Computed values

| formula | symmetry | case | theory | remark | result | lab value |
|---|---|---|---|---|---|---|
| CuPt-ordered GaP$_{0.5}$As$_{0.5}$ | - | (11-20) surface, 11.8 Å thick film | PBEsol+D3(BJ) | doubtful: it includes the strain energy of another functional's geometry | specific surface energy 1.09 J/m2 | - |
| BiSbS$_2$I$_2$ | Pmc2$_1$ | - | DFT-LDA | doubtful | reciprocal of the direction-averaged inverse hole effective mass 0.481 m0 | - |
| GeSb$_2$STe$_3$ | R3m | 2D form, 1L nanosheet | r²SCAN | doubtful: it includes the strain energy of another functional's geometry | E$_f$ -0.12 eV/atom | - |
| GaTe | R3m | 2D form, 1L nanosheet | DFT-LDA | - | conduction band minimum below the vacuum level 4.12 eV | - |
| NbSe$_2$ | P6$_3$/mmc | 2D form, 3 monolayers | PBE+D3(BJ) | - | energy of cleavage 0.68 J/m2 | - |
| CuSnO2 | P4mm | Ga substituting for Cu, 12.5% Ga | rev-vdW-DF2 | - | electronic density of states near the Fermi level (within about 0.4 eV) 0.262 states/eV per atom | - |
| TiTaSi$_2$ | Immm | (100) surface, 3.6 Å thick film | GGA-PBE | doubtful | electronic density of states near the Fermi level (within about 0.2 eV) 0.982 states/eV per atom | - |
| PtSTe | P3m1 | Bi replacing Te, 1 out of 9 | DFT-LDA | - | electronic density of states near the Fermi level (within about 0.4 eV) 0.268 states/eV per atom | - |
| RhCo | P-6m2 | Ni replacing Co, +2% equibiaxial strain parallel to (0001), Ni doping level 5.56% | GGA-PBEsol | - | electronic density of states near the Fermi level (within about 0.4 eV) 1.252 states/eV per atom; spin polarization near E$_F$ -8.73 %; net spin magnetization integrated over the cell 42.78 μB; largest atomic spin magnetic moment 1.939 μB | - |
| Mo$_3$TlTe$_3$ | P6$_3$/m | - | GGA-PBE | - | cell length a 9.745 Å; c-axis lattice parameter 4.609 Å | a = 9.44, c = 4.59 Å |
| Sc3S2N | Immm | - | GGA-PBE | - | electronic density of states near the Fermi level (within about 0.4 eV) 0.425 states/eV per atom; unscreened plasma energy averaged over polarisation directions 4.656 eV; ρ$_{0λ}$ averaged over transport directions 12.94 10⁻¹⁶ Ω m²; ΔH$_{mix}$ relative to ScS (Fm-3m) and ScN (Fm-3m) 75.67 meV atom⁻¹ | - |
| SrSnP | - | (100) thin film, approximately 9 Å thick, indexed in the ordered unit cell, with Al on the outermost Sn sites | GGA-PBEsol | - | work function 3.12 eV | - |